Task: estimate the MACE-MPA-0 (machine-learned potential) result for Na2TiMoO6 in P4/mmm (remark: without LO-TO splitting).
Answer: highest zone-center phonon frequency 815 cm⁻¹

Task: estimate the MACE-MPA-0+D3(BJ) (machine-learned potential) result for YGaO₃ in P3m1, #156 (remark: without LO-TO splitting).
Answer: highest zone-center phonon frequency 658 cm⁻¹